Computed values

We ran r2SCAN on HSE06 geometries on the aluminum–fluorine complex (Al_Si–F_O) in alpha-quartz SiO2 (charge +1, spin 1/2, about C1 symmetry, nucleus: O with 2 Si at 1.60 to 1.63 Å, 2.53 Å from the atom with the most spin) (remark: HSE06, which gave the structure, may spread the hole too far) and found that its quadrupole coupling eQVzz/h of ¹⁷O is -4.34 MHz and its net spin on the atom (in its Voronoi cell) is 0.093 electrons.